β-Si3N4(0001) surface bearing 6.0 NH2 and 6.0 NH per nm², with adsorbed C2H6, coverage 0.67 per nm², intact by HSE06-D3//r2SCAN+rVV10 (remark: not checked against measurements) -> binding energy to the surface (negative if bound) -0.24 eV
Ru(acac)3 adsorbed on 4H-SiC(0001), with one OH on each top Si atom, coverage 0.56 per nm², intact by HSE06-D3//r2SCAN+rVV10 (remark: not checked against measurements; an idealized termination) -> binding energy to the surface (negative if bound) -0.73 eV
CF4 adsorbed on clean Ge(100)-(2×2), primitive cell, buckled dimers, coverage 0.78 per nm², intact by r2SCAN+rVV10 (remark: this method missed its lab check) -> binding energy to the surface (negative if bound) -0.22 eV
BCl3 adsorbed on α-quartz SiO2(0001) with 9.7 geminal silanols per nm², coverage 0.70 per nm², intact by CCSD(T)-corrected RPA+rSE//r2SCAN+rVV10 (remark: not checked against measurements) -> binding energy to the surface (negative if bound) -0.62 eV